formula & space group & case & functional & remark & result \\
\hline
L12 AgPt₃ & No. 221 & Zr atom occupying an Ag lattice site, substituted fraction x = 1/8 & GGA-PBEsol & - & density of electronic states g(E) within roughly 0.4 eV on either side of the Fermi level 0.847 states/eV per atom \\
Sn₃Hf₂S₉Se & No. 8 & - & LDA & - & hole effective mass (harmonic mean over directions) 0.490 mₑ \\
Cu₂MgSiSTe₃ & No. 8 & Bi atom occupying a Te lattice site (site 1 of 2), substituted fraction x = 1/12 & GGA-PBEsol & - & calculated max. energy gap near E_F 0.662 eV; calculated E_LUMO − E_HOMO 0.000 eV \\
GaTi₂C MAX phase & - & - & AM05 & doubtful: it includes the strain energy of another functional's geometry & formation energy per atom -0.84 eV/atom \\
SrAuZn3 & I4mm & - & r²SCAN & - & volume per atom 20.6 A^3/atom \\
Al₃Pt & No. 62 & - & mBEEF & doubtful & density of electronic states g(E) within roughly 0.4 eV on either side of the Fermi level 0.236 states/eV per atom \\
Sn5S4Se6 & P3m1 & Sb substituting for Sn (site 4 of 5), 1 in 15 & LDA & doubtful: it includes the strain energy of another functional's geometry & substitution energy E_sub 0.81 eV \\
BiGa₂SbO₈ & No. 65 & neutral Bi-site vacancy, 48-atom simulation cell, with respect to the elemental phases & r²SCAN & - & E_f 11.14 eV \\
BiSn₂Ga₂(1 0 1) & No. 139 & 7.5 Å thin film & LDA & - & WF 4.17 eV \\
MoBiO4 & Pnc2 & - & GGA-PBEsol & doubtful: differences from other cells or methods may come from unequal k-meshes, smearings or other settings & largest single-site spin moment (m_max) 0.503 Bohr magnetons \\
rhombohedral BiFeO3 & R3c & Te substituting for Fe, 1 in 8 & MS-PBEl & doubtful: it includes the strain energy of another functional's geometry & substitution energy E_sub 2.92 eV \\
Al₈Mo₃ & No. 12 & Si atom occupying an Al lattice site (site 2 of 4), substituted fraction x = 1/24 & r²SCAN & - & substitution energy E_sub 0.46 eV \\